Simulation summary

Formula, Symmetry, Functional, Result
Zn2TeS, Cm, DFT (r2SCAN), density 5.08 g/cm³; energy above competing phases 50 meV/atom; cohesive energy 2.77 eV/atom
antifluorite Li2Te, -, DFT (r2SCAN), shear modulus 20 GPa; Young's modulus 48 GPa
N1 P2 V5, "Pbam, no. 55", DFT (r2SCAN), magnetic moment 0.0 μB/atom
Ti6GaSb, Pm-3, DFT (r2SCAN), density 5.83 g/cm³; energy above competing phases 18 meV/atom; cohesive energy 4.56 eV/atom; states at Fermi level 0.97 per eV per atom